Simulation summary

HSE06+D3 gives Bi1 S1 Sb1 Se1 Te1 [Pm, No. 6] an average nearest-neighbor distance around Sb (CN = 6) of 2.918 Å and an average nearest-neighbor distance around Bi (CN = 6) of 2.936 Å. HSE06+D3 predicts that Bi2In2GaSbSe9 [Cm] has an average nearest-neighbor distance around Sb (CN = 6) of 2.893 Å and an average nearest-neighbor distance around Ga (CN = 6) of 2.727 Å. r2SCAN meta-GGA predicts that P1 Sb3 Sc5 Se1 [Cm, No. 8] has an average nearest-neighbor distance around Sb (CN = 6) of 2.897 Å and an average nearest-neighbor distance around P (CN = 6) of 2.736 Å. r²SCAN+D3(BJ) gives Bi2 In1 S1 Sb1 Te5 [Pm, No. 6] an average nearest-neighbor distance around Sb (CN = 6) of 3.078 Å and an average nearest-neighbor distance around In (CN = 6) of 2.929 Å. HSE06+D3 predicts that Bi2 Sb4 Se9 [P-1, No. 2] has an average nearest-neighbor distance around Sb (CN = 6) of 2.884 Å. DFT (PBEsol) gives Au4 In1 Sb3 [Cm, No. 8] an average nearest-neighbor distance around Sb (CN = 6) of 2.884 Å and an average nearest-neighbor distance around In (CN = 6) of 2.869 Å. HSE06 hybrid DFT predicts that Sr4TaSbN2O6 [Amm2] has an average nearest-neighbor distance around Sb (CN = 6) of 2.015 Å. rev-vdW-DF2 gives GeBiSbTe4 [Cm] an average nearest-neighbor distance around Sb (CN = 6) of 3.110 Å and an average nearest-neighbor distance around Bi (CN = 6) of 3.150 Å. r2SCAN meta-GGA predicts that Y3PSbAs [C2/m] has an average nearest-neighbor distance around Sb (CN = 6) of 3.024 Å and an average nearest-neighbor distance around As (CN = 6) of 2.958 Å. HSE06+D3 gives S1 Sb2 Se1 Te1 [Pm, No. 6] an average nearest-neighbor distance around Sb (CN = 6) of 2.910 Å. rev-vdW-DF2 gives As1 S1 Sb1 Sn2 Te4 [C2/m, No. 12] an average nearest-neighbor distance around Sb (CN = 6) of 3.084 Å and an average nearest-neighbor distance around As (CN = 6) of 2.983 Å. r2SCAN meta-GGA predicts that Bi1 S2 Sb1 Sc4 [C2/c, No. 15] has an average nearest-neighbor distance around Sb (CN = 6) of 2.917 Å and an average nearest-neighbor distance around Bi (CN = 6) of 2.952 Å. r²SCAN+D3(BJ) gives Bi1 Sb3 Se1 Te5 [Pm, No. 6] an average nearest-neighbor distance around Sb (CN = 6) of 3.042 Å and an average nearest-neighbor distance around Bi (CN = 6) of 3.105 Å. rev-vdW-DF2 gives As3 S2 Sb1 Sn4 Te8 [Cm, No. 8] an average nearest-neighbor distance around Sb (CN = 6) of 3.077 Å and an average nearest-neighbor distance around As (CN = 6) of 2.967 Å.